CsAlH2 (Cmcm), (100) surface, 14.8 Å film by vdW-DF3-opt2 => WF 2.65 eV
Sr<sub>3</sub>V<sub>2</sub>O<sub>8</sub> (R-3m, no. 166), Hf<sub>V</sub> defect, 1 in every 4 substituted by r2SCAN+rVV10 => total spin magnetic moment of the cell 1 Bohr magnetons, largest local magnetic moment (spin contribution) 0.248 Bohr magnetons
Ag3SnSe4 (I-42m), Cd substituting for Ag (site 2 of 2), 1 in 12 by N12 => substitutional energy -1.29 eV
MgZn3Se3Te (P3m1), Bi substituting for Te, 1 in 4 by DFT-PBEsol (remark: doubtful: the moment doesn't fit the electron count, so bands are partly filled on this k-mesh) => calculated HOMO-LUMO gap 0.000 eV
Nb<sub>4</sub>Pt (C2/m, no. 12) by TASK => density of states N(E) averaged over approximately E<sub>F</sub> ± 0.2 eV 0.727 states/eV per atom
Cd<sub>3</sub>PCl<sub>3</sub> (Pm, no. 6), Al<sub>Cd</sub> defect (site 2 of 3), 1 in every 12 substituted by AM05 => calculated largest gap near E<sub>F</sub> 1.411 eV, calculated HOMO-LUMO gap 0.000 eV; vs measured: undoped Cd3PCl3 (phase not stated): optical gap 2.7 eV (UV-visible absorption)
Cd<sub>2</sub>Zn<sub>4</sub>S<sub>5</sub>Te (P3, no. 143) by DFT-r2SCAN => calculated bandgap energy 2.09 eV
Si<sub>2</sub>GeN<sub>4</sub>(010) surface (P2<sub>1</sub>/m, no. 11), thickness t = 7.4 Å by DFT-PBEsol => calculated bandgap energy 1.06 eV
Ta<sub>2</sub>AlO<sub>6</sub>(100) surface (P4<sub>2</sub>/mnm, no. 136), thickness t = 9.3 Å by HSE03 => conduction band minimum below the vacuum level 3.83 eV
Ba<sub>3</sub>As<sub>2</sub>O<sub>2</sub>Se<sub>6</sub> (P-3m1, no. 164) by DFT-PBEsol => B<sub>0</sub> 30 GPa
NiAgSe<sub>3</sub>, slab cut parallel to the (010) plane, ~12 Å thick, indexed on the ordered crystal's axes, outermost Se replaced by S by DFT-PBEsol => WF 5.28 eV
Hf<sub>2</sub>PtSe<sub>4</sub>Te<sub>2</sub>, Pt<sub>Se</sub><sup>0</sup> defect (site 3 of 4) in a sheet, 27 atoms per supercell by WC => E<sub>vac</sub> − E<sub>VBM</sub> 4.96 eV